Computed values

* rhombohedral Ca3Ta4O12F2 (R-3m), electron transport: HSE06 + spin-orbit coupling highest power factor over relaxation time (300 K) 11 ×10¹⁰ W/(m K² s), highest power factor over relaxation time (600 K) 22 ×10¹⁰ W/(m K² s), highest power factor over relaxation time (900 K) 27 ×10¹⁰ W/(m K² s)
* tetragonal CuGa5S8 (P-42m), electron transport: HSE06 + spin-orbit coupling highest power factor over relaxation time (with a coefficient of at least 100 microvolt per K, 300 K) 2.0 ×10¹⁰ W/(m K² s), highest power factor over relaxation time (with a coefficient of at least 100 microvolt per K, 600 K) 13 ×10¹⁰ W/(m K² s), highest power factor over relaxation time (with a coefficient of at least 100 microvolt per K, 900 K) 31 ×10¹⁰ W/(m K² s)
* ZnCl2 (I-42d), holes: r²SCAN + spin-orbit coupling highest power factor over relaxation time (300 K) 19 ×10¹⁰ W/(m K² s), highest power factor over relaxation time (600 K) 44 ×10¹⁰ W/(m K² s), highest power factor over relaxation time (900 K) 55 ×10¹⁰ W/(m K² s)
* monoclinic MgAsS3 (C2/m), electron transport: r²SCAN + spin-orbit coupling highest power factor over relaxation time (300 K) 14 ×10¹⁰ W/(m K² s), highest power factor over relaxation time (600 K) 35 ×10¹⁰ W/(m K² s), highest power factor over relaxation time (900 K) 54 ×10¹⁰ W/(m K² s)
* tetragonal Ag6CrSiO8 (I4_1/amd), p-type conduction: r²SCAN + spin-orbit coupling (remark: The undoped crystal's own electrons and holes change the coefficient by 10 μV/K or more up to 10²⁰ per cm³ at 300 K, up to 10²⁰ at 600 K and up to 10²¹ at 900 K, and the second set's often at heavier doping and lower temperature too. Those values, of which some even have their sign reversed, hang on the gap, and on giving electrons and holes the same relaxation time. r2SCAN can close a real gap. HSE06 gives these bands a gap of 0.68 eV) highest power factor over relaxation time (300 K) 3.4 ×10¹⁰ W/(m K² s), highest power factor over relaxation time (600 K) 4.4 ×10¹⁰ W/(m K² s), highest power factor over relaxation time (900 K) 2.2 ×10¹⁰ W/(m K² s)
* trigonal MgTiTeO6 (P-31c), p-type conduction: HSE06 + spin-orbit coupling highest power factor over relaxation time (300 K) 28 ×10¹⁰ W/(m K² s), highest power factor over relaxation time (600 K) 38 ×10¹⁰ W/(m K² s), highest power factor over relaxation time (900 K) 40 ×10¹⁰ W/(m K² s)
* Sc3O3(PO4) (R3m), holes: HSE06 + spin-orbit coupling highest power factor over relaxation time (300 K) 20 ×10¹⁰ W/(m K² s), highest power factor over relaxation time (600 K) 32 ×10¹⁰ W/(m K² s), highest power factor over relaxation time (900 K) 31 ×10¹⁰ W/(m K² s)
* monoclinic InSbSe (Cm), p-type conduction: HSE06 + spin-orbit coupling highest power factor over relaxation time (300 K) 7.1 ×10¹⁰ W/(m K² s), highest power factor over relaxation time (600 K) 17 ×10¹⁰ W/(m K² s), highest power factor over relaxation time (900 K) 28 ×10¹⁰ W/(m K² s)
* trigonal lithium hexahydroxoplatinate(IV) (P-3), electron transport: HSE06 + spin-orbit coupling highest power factor over relaxation time (300 K) 18 ×10¹⁰ W/(m K² s), highest power factor over relaxation time (600 K) 41 ×10¹⁰ W/(m K² s), highest power factor over relaxation time (900 K) 61 ×10¹⁰ W/(m K² s)
* monoclinic Rb3TlO3 (P2_1/c), p-type conduction: HSE06 + spin-orbit coupling (remark: The holes are so heavy that they may hop rather than move in bands, which the calculation assumes) highest power factor over relaxation time (300 K) 2.4 ×10¹⁰ W/(m K² s), highest power factor over relaxation time (600 K) 2.2 ×10¹⁰ W/(m K² s), highest power factor over relaxation time (900 K) 2.2 ×10¹⁰ W/(m K² s)
* monoclinic Na5GaGe2 (P2_1/m), electron transport: HSE06 + spin-orbit coupling highest power factor over relaxation time (300 K) 7.1 ×10¹⁰ W/(m K² s), highest power factor over relaxation time (600 K) 20 ×10¹⁰ W/(m K² s), highest power factor over relaxation time (900 K) 34 ×10¹⁰ W/(m K² s)
* rhombohedral scandium(III) selenide (R-3), p-type conduction: HSE06 + spin-orbit coupling highest power factor over relaxation time (300 K) 4.6 ×10¹⁰ W/(m K² s), highest power factor over relaxation time (600 K) 14 ×10¹⁰ W/(m K² s), highest power factor over relaxation time (900 K) 25 ×10¹⁰ W/(m K² s)
* MgHgCd2Se4 (I-42m), holes: r²SCAN + spin-orbit coupling (remark: The undoped crystal's own electrons and holes change the coefficient by 10 μV/K or more up to 10¹⁸ per cm³ at 900 K, and the second set's often at heavier doping and lower temperature too. Those values hang on the gap, and on giving electrons and holes the same relaxation time. r2SCAN usually makes a gap too narrow. HSE06 gives these bands a gap of 1.50 eV) highest power factor over relaxation time (300 K) 7.3 ×10¹⁰ W/(m K² s), highest power factor over relaxation time (600 K) 27 ×10¹⁰ W/(m K² s), highest power factor over relaxation time (900 K) 50 ×10¹⁰ W/(m K² s)
* tetragonal Cu4CdZnSn2S8 (P-42m), p-type conduction: HSE06 + spin-orbit coupling highest power factor over relaxation time (300 K) 17 ×10¹⁰ W/(m K² s), highest power factor over relaxation time (600 K) 38 ×10¹⁰ W/(m K² s), highest power factor over relaxation time (900 K) 61 ×10¹⁰ W/(m K² s)
* monoclinic Nb2P4O15 (P2_1), electron transport: HSE06 + spin-orbit coupling (remark: The electrons are so heavy that they may hop rather than move in bands, which the calculation assumes) highest power factor over relaxation time (300 K) 3.6 ×10¹⁰ W/(m K² s), highest power factor over relaxation time (600 K) 3.2 ×10¹⁰ W/(m K² s), highest power factor over relaxation time (900 K) 2.7 ×10¹⁰ W/(m K² s)
* defect chalcopyrite zinc aluminum telluride, p-type conduction: HSE06 + spin-orbit coupling highest power factor over relaxation time (300 K) 7.2 ×10¹⁰ W/(m K² s), highest power factor over relaxation time (600 K) 22 ×10¹⁰ W/(m K² s), highest power factor over relaxation time (900 K) 39 ×10¹⁰ W/(m K² s)